{"formula": "Nb2LuLaO8", "sg": "I-4, tetragonal", "xc": "PBEsol", "remark": "doubtful: the cell is unstable against strain in DFT", "elastic stiffness constant C11 [GPa]": 224.6, "elastic stiffness constant C12 [GPa]": 129.5, "elastic stiffness constant C13 [GPa]": 74.95, "elastic stiffness constant C33 [GPa]": 185.7, "elastic stiffness constant C44 [GPa]": 31.28}
{"formula": "AlZnCa", "sg": "F-43m, cubic", "xc": "PET-MAD-S 1.6 (machine-learned potential)", "elastic stiffness constant C11 [GPa]": 66.46, "elastic stiffness constant C12 [GPa]": 24.25, "elastic stiffness constant C44 [GPa]": -1.19}
{"formula": "TiCoNiAl", "sg": "F-43m", "xc": "EAM (force field)", "elastic stiffness constant C11 [GPa]": 107.4, "elastic stiffness constant C12 [GPa]": 111.5, "elastic stiffness constant C44 [GPa]": 67.28}
{"formula": "GaPt2CaGe", "sg": "I4mm, tetragonal", "xc": "PET-OMat-S (machine-learned potential)", "elastic stiffness constant C11 [GPa]": 116.0, "elastic stiffness constant C12 [GPa]": 54.00, "elastic stiffness constant C13 [GPa]": 91.41, "elastic stiffness constant C33 [GPa]": 152.6, "elastic stiffness constant C44 [GPa]": 41.50}
{"formula": "Y3CuN2S2", "sg": "P-4m2, tetragonal", "xc": "MACE-MPA-0 (machine-learned potential)", "elastic stiffness constant C11 [GPa]": 118.8, "elastic stiffness constant C12 [GPa]": 57.92, "elastic stiffness constant C13 [GPa]": 74.45, "elastic stiffness constant C33 [GPa]": 89.67, "elastic stiffness constant C44 [GPa]": -2.56}
{"formula": "AlIn2AgF6", "sg": "Fm-3m, cubic", "xc": "PBEsol", "remark": "doubtful: the cell is unstable against strain in DFT", "elastic stiffness constant C11 [GPa]": 84.81, "elastic stiffness constant C12 [GPa]": 50.18, "elastic stiffness constant C44 [GPa]": -5.62}
{"formula": "KCaBN2", "sg": "I-4m2", "xc": "PBEsol", "remark": "doubtful: the cell is unstable against strain in DFT", "elastic stiffness constant C11 [GPa]": 52.32, "elastic stiffness constant C12 [GPa]": 70.15, "elastic stiffness constant C13 [GPa]": 35.85, "elastic stiffness constant C33 [GPa]": 53.91, "elastic stiffness constant C44 [GPa]": -2.42}
{"formula": "BaLi2O2", "sg": "P-3m1, trigonal", "xc": "BEEF-vdW", "elastic stiffness constant C11 [GPa]": 72.81, "elastic stiffness constant C12 [GPa]": 47.29, "elastic stiffness constant C13 [GPa]": 42.55, "elastic stiffness constant C33 [GPa]": 154.7, "elastic stiffness constant C44 [GPa]": 32.43}
{"formula": "SnCu2Ag", "sg": "I-4m2, tetragonal", "xc": "PET-OMat-S (machine-learned potential)", "elastic stiffness constant C11 [GPa]": 96.55, "elastic stiffness constant C12 [GPa]": 105.6, "elastic stiffness constant C13 [GPa]": 73.05, "elastic stiffness constant C33 [GPa]": 126.2, "elastic stiffness constant C44 [GPa]": 22.99}
{"formula": "LaCuOTe", "sg": "P4/nmm", "xc": "PBEsol", "remark": "doubtful: the cell is unstable against strain in DFT", "elastic stiffness constant C11 [GPa]": 157.7, "elastic stiffness constant C12 [GPa]": 47.74, "elastic stiffness constant C13 [GPa]": 54.87, "elastic stiffness constant C33 [GPa]": 83.52, "elastic stiffness constant C44 [GPa]": -71.76}
{"formula": "Al2PdZr2", "sg": "P4/mbm, tetragonal", "xc": "PET-OMat-S (machine-learned potential)", "remark": "doubtful: the cell is unstable against strain in DFT", "elastic stiffness constant C11 [GPa]": 120.8, "elastic stiffness constant C12 [GPa]": 144.8, "elastic stiffness constant C13 [GPa]": 79.28, "elastic stiffness constant C33 [GPa]": 161.2, "elastic stiffness constant C44 [GPa]": 92.05}
{"formula": "K2ZnSnBi2", "sg": "P3m1", "xc": "PBEsol", "remark": "doubtful: the cell is unstable against strain in DFT", "elastic stiffness constant C11 [GPa]": 44.63, "elastic stiffness constant C12 [GPa]": 19.48, "elastic stiffness constant C13 [GPa]": 8.01, "elastic stiffness constant C33 [GPa]": 28.55, "elastic stiffness constant C44 [GPa]": -17.66}
{"formula": "AlGa3N3Sb", "sg": "P3m1, trigonal", "xc": "PET-OMat-S (machine-learned potential)", "remark": "doubtful: the cell is unstable against strain in DFT", "elastic stiffness constant C11 [GPa]": 195.5, "elastic stiffness constant C12 [GPa]": 75.87, "elastic stiffness constant C13 [GPa]": 26.59, "elastic stiffness constant C33 [GPa]": 62.47, "elastic stiffness constant C44 [GPa]": -77.92}
{"formula": "Ga2InSbN4", "sg": "R3m, rhombohedral", "xc": "SevenNet-l3i5 (machine-learned potential)", "elastic stiffness constant C11 [GPa]": 198.9, "elastic stiffness constant C12 [GPa]": 116.2, "elastic stiffness constant C13 [GPa]": 88.56, "elastic stiffness constant C33 [GPa]": 263.6, "elastic stiffness constant C44 [GPa]": -48.98}
{"formula": "Zn4CuAg", "sg": "P4/mmm, tetragonal", "xc": "PBEsol", "remark": "doubtful: the cell is unstable against strain in DFT", "elastic stiffness constant C11 [GPa]": 62.45, "elastic stiffness constant C12 [GPa]": 103.1, "elastic stiffness constant C13 [GPa]": 77.94, "elastic stiffness constant C33 [GPa]": 117.6, "elastic stiffness constant C44 [GPa]": 35.89}
{"formula": "KBr2Cl", "sg": "R-3m, rhombohedral", "xc": "PBEsol", "elastic stiffness constant C11 [GPa]": 8.33, "elastic stiffness constant C12 [GPa]": 8.26, "elastic stiffness constant C13 [GPa]": 8.19, "elastic stiffness constant C33 [GPa]": 20.99, "elastic stiffness constant C44 [GPa]": 0.41, "highest phonon frequency at q = 0 for the cell used in the calculation [cm⁻¹]": 214.7}
{"formula": "Cd3SnSe4", "sg": "I-42m", "xc": "MACE-MPA-0 (machine-learned potential)", "remark": "doubtful: the cell is unstable against strain in DFT", "elastic stiffness constant C11 [GPa]": 41.55, "elastic stiffness constant C12 [GPa]": 32.81, "elastic stiffness constant C13 [GPa]": 32.42, "elastic stiffness constant C33 [GPa]": 40.19, "elastic stiffness constant C44 [GPa]": -4.76}
{"formula": "MgAuCuSn", "sg": "F-43m", "xc": "BEEF-vdW", "remark": "doubtful: the cell is unstable against strain in DFT", "elastic stiffness constant C11 [GPa]": 56.98, "elastic stiffness constant C12 [GPa]": 71.82, "elastic stiffness constant C44 [GPa]": 5.13}
{"formula": "Nb3MoO6", "sg": "R3", "xc": "PET-OMat-S (machine-learned potential)", "remark": "doubtful: the cell is unstable against strain in DFT", "elastic stiffness constant C11 [GPa]": 215.9, "elastic stiffness constant C12 [GPa]": 211.9, "elastic stiffness constant C13 [GPa]": 203.3, "elastic stiffness constant C33 [GPa]": 295.1, "elastic stiffness constant C44 [GPa]": 129.8}
{"formula": "MgZr2In", "sg": "Fm-3m", "xc": "PET-OMAD-S (machine-learned potential)", "remark": "doubtful: the cell is unstable against strain in DFT", "elastic stiffness constant C11 [GPa]": 82.44, "elastic stiffness constant C12 [GPa]": 87.00, "elastic stiffness constant C44 [GPa]": 67.62}
{"formula": "Cu4Au", "sg": "I4/mmm, tetragonal", "xc": "PBEsol", "remark": "doubtful: the cell is unstable against strain in DFT", "elastic stiffness constant C11 [GPa]": 153.1, "elastic stiffness constant C12 [GPa]": 180.3, "elastic stiffness constant C13 [GPa]": 161.9, "elastic stiffness constant C33 [GPa]": 196.1, "elastic stiffness constant C44 [GPa]": 94.21}
{"formula": "CuTi4", "sg": "I4/m, tetragonal", "xc": "PBEsol", "remark": "doubtful: the cell is unstable against strain in DFT", "elastic stiffness constant C11 [GPa]": 88.57, "elastic stiffness constant C12 [GPa]": 176.4, "elastic stiffness constant C13 [GPa]": 102.4, "elastic stiffness constant C33 [GPa]": 184.3, "elastic stiffness constant C44 [GPa]": 55.66}
{"formula": "SnAcMgBr", "sg": "R-3m, rhombohedral", "xc": "SevenNet-0+D3(BJ) (machine-learned potential)", "elastic stiffness constant C11 [GPa]": 48.52, "elastic stiffness constant C12 [GPa]": 32.06, "elastic stiffness constant C13 [GPa]": 27.69, "elastic stiffness constant C33 [GPa]": 43.26, "elastic stiffness constant C44 [GPa]": 11.15}
{"formula": "GaCuC4P4", "sg": "P-43m, cubic", "xc": "PET-OMAD-S (machine-learned potential)", "elastic stiffness constant C11 [GPa]": 34.75, "elastic stiffness constant C12 [GPa]": 31.31, "elastic stiffness constant C44 [GPa]": -0.77, "highest phonon frequency at q = 0 for the cell used in the calculation [cm⁻¹]": 1413}
{"formula": "ZnCr2", "sg": "I4/mmm, tetragonal", "xc": "PBEsol", "remark": "not the ground state; doubtful: the cell is unstable against strain in DFT", "elastic stiffness constant C11 [GPa]": 329.7, "elastic stiffness constant C12 [GPa]": 163.4, "elastic stiffness constant C13 [GPa]": 131.4, "elastic stiffness constant C33 [GPa]": 238.4, "elastic stiffness constant C44 [GPa]": -234.0}
{"formula": "TlKO", "sg": "R-3m, rhombohedral", "xc": "MACE-MPA-0+D3(BJ) (machine-learned potential)", "elastic stiffness constant C11 [GPa]": 33.25, "elastic stiffness constant C12 [GPa]": 36.41, "elastic stiffness constant C13 [GPa]": 20.61, "elastic stiffness constant C33 [GPa]": 33.23, "elastic stiffness constant C44 [GPa]": 10.82}
{"formula": "ZnAgIn2", "sg": "P4mm, tetragonal", "xc": "PET-MAD-S 1.6 (machine-learned potential)", "remark": "doubtful: the cell is unstable against strain in DFT", "elastic stiffness constant C11 [GPa]": 59.68, "elastic stiffness constant C12 [GPa]": 51.74, "elastic stiffness constant C13 [GPa]": 42.02, "elastic stiffness constant C33 [GPa]": 67.48, "elastic stiffness constant C44 [GPa]": -16.96}
{"formula": "TaCdN2", "sg": "I41/amd, tetragonal", "xc": "PET-MAD-S 1.6 (machine-learned potential)", "elastic stiffness constant C11 [GPa]": 386.5, "elastic stiffness constant C12 [GPa]": 191.0, "elastic stiffness constant C13 [GPa]": 114.2, "elastic stiffness constant C33 [GPa]": 267.6, "elastic stiffness constant C44 [GPa]": -15.34}
{"formula": "Cu4Ti", "sg": "I4/m, tetragonal", "xc": "EAM (force field)", "elastic stiffness constant C11 [GPa]": 112.1, "elastic stiffness constant C12 [GPa]": 55.75, "elastic stiffness constant C13 [GPa]": 55.96, "elastic stiffness constant C33 [GPa]": 75.59, "elastic stiffness constant C44 [GPa]": 41.00}
{"formula": "CuIrTi", "sg": "I4mm, tetragonal", "xc": "MACE-MPA-0 (machine-learned potential)", "remark": "doubtful: the cell is unstable against strain in DFT", "elastic stiffness constant C11 [GPa]": 176.4, "elastic stiffness constant C12 [GPa]": 193.2, "elastic stiffness constant C13 [GPa]": 120.6, "elastic stiffness constant C33 [GPa]": 298.2, "elastic stiffness constant C44 [GPa]": 89.84}
{"formula": "Al4Ti5La", "sg": "P4/mmm, tetragonal", "xc": "PET-OMat-S (machine-learned potential)", "remark": "doubtful: the cell is unstable against strain in DFT", "elastic stiffness constant C11 [GPa]": 34.61, "elastic stiffness constant C12 [GPa]": 116.8, "elastic stiffness constant C13 [GPa]": 63.86, "elastic stiffness constant C33 [GPa]": 106.0, "elastic stiffness constant C44 [GPa]": 52.51}
{"formula": "AlPtIrMn", "sg": "F-43m, cubic", "xc": "HSE06", "remark": "doubtful: the cell is unstable against strain in DFT", "elastic stiffness constant C11 [GPa]": 188.9, "elastic stiffness constant C12 [GPa]": 219.6, "elastic stiffness constant C44 [GPa]": 124.5}